DFT results

r2SCAN+rVV10 run on non-crystalline TiO2, reaction Ti-O + H2S → Ti-SH + H-O of one molecule with one Ti-O bond, at one 2.08 Å bond picked for a low transition state and for a low product, with the attacked Ti bonded to 5 O, and the leaving O to 2 Ti at an angle of 143° to the bond, in the product (remark: a learned potential made the glass; other bonds change too; the attacked bond doesn't fully break) finished: Ti–O distance for the scissile bond (attacked to departing atom) = 2.31 Å, r(Ti_attacked–S_molecule) = 2.61 Å, interatomic distance between the reacting molecule's S and the migrating H = 3.07 Å, distance of the transferred hydrogen atom from the leaving oxygen atom = 0.99 Å